Calculations on Se substituting for O in Sn2OF5 (C2/m) (1 in 4) with SevenNet-l3i5 (machine-learned potential) yield a ΔE_sub of 3.46 eV. Calculations on Li substituting for Cu in Ni2CuZn5 (I4/mmm) (1 in 4) with AM05 (remark: doubtful: it includes the strain energy of another functional's geometry) yield a ΔE_sub of 0.13 eV. With r2SCAN, we obtain for P substituting for Te in AgInTe2 (I-42d) (1 in 16) a ΔE_sub of 1.17 eV. Calculations on Mo substituting for P (site 2 of 2) in CaP2N4 (Cc) (1 in 8) with PBEsol yield a ΔE_sub of 2.62 eV. With PBEsol, we obtain for Zr_{Ga} (4-fold site) in monoclinic Ga₂O₃ (1 in 12) a ΔE_sub of -1.65 eV. Calculations on Mo substituting for Ta in TiTa2W3 (P4/mmm) (1 in 8) with HSE06 yield a ΔE_sub of -0.13 eV. With HSE06, we obtain for Sb_{Ge} (next to 2 Ge and 2 Sn) in monoclinic Sn₅Ge₅Si₂ (#6) (1 in 10) (remark: doubtful: it includes the strain energy of another functional's geometry) a ΔE_sub of 0.50 eV. With r2SCAN, we obtain for Ag_{Au} (6-fold site) in orthorhombic Au₇CuIn₂Sb₂ (#69) (1 in 14) a ΔE_sub of 0.61 eV. Calculations on Rh_{Co} in A15 V₃Co (1 in 8) with AM05 (remark: doubtful: it includes the strain energy of another functional's geometry) yield a ΔE_sub of -0.35 eV. With r²SCAN+SOC, we obtain for Cd_{Al} (next to 7 Al and 5 W) in monoclinic W₂MoAl₈ (#12) (1 in 24) (remark: doubtful: it includes the strain energy of another functional's geometry) a ΔE_sub of 1.95 eV. Calculations on Cl substituting for S (site 1 of 2) in HgZnS2 (Pna21) (1 in 16) with r²SCAN+rVV10 yield a ΔE_sub of 0.50 eV. With HSE06+D3(BJ), we obtain for N_{S} (site 6 of 8) in monoclinic Hf₂ZrTaS₈ (#8) (1 in 16) a ΔE_sub of 0.65 eV. Calculations on Sb_{Te} (4-fold site) in monoclinic TaTe₂Br₂ (#12) (1 in 16) with HSE06+D3(BJ) (remark: doubtful: it includes the strain energy of another functional's geometry) yield a ΔE_sub of 0.91 eV. With PET-OMat-S (machine-learned potential), we obtain for Mn_{Fe} (12-fold site) in tetragonal Fe₅GaP (#123) (1 in 20) a ΔE_sub of 0.02 eV. With PBEsol, we obtain for Pd_{Pt} (10-fold site) in monoclinic YScPt₂ (#11) (1 in 16) a ΔE_sub of 0.63 eV. With optB88-vdW, we obtain for Nb_{Zr} in monoclinic CaY₂ZrP₄ (#10) (1 in 4) (remark: doubtful: it includes the strain energy of another functional's geometry) a ΔE_sub of 1.69 eV.